DFT results

Compound, Symmetry, Case, Method, Remark, Result
Pb2SnSe2Te, Imm2, "(010) surface, 6.2 Å film", PET-MAD-S 1.6 (machine-learned potential), -, γ_surf 0.12 J/m²
GeSiO4, #65, "neutral Ge monovacancy, 24-atom supercell", vdW-DF-cx, "doubtful: the moment doesn't fit the electron count, so bands are partly filled on this k-mesh", net μ_spin per cell 3.16 μ_B; highest spin magnetic moment among all atomic sites 0.589 μ_B
GaIn3N4, P-43m, "neutral Ga vacancy, 32-atom cell", r2SCAN, -, net μ_spin per cell 3 μ_B; highest spin magnetic moment among all atomic sites 0.539 μ_B
NiCo3Fe4, #139, "neutral Co monovacancy (site 1 of 2), 32-atom supercell", PBE, -, average outward relaxation of the first-neighbor shell around the defect -0.089 Å; maximum atomic displacement in the host lattice 0.110 Å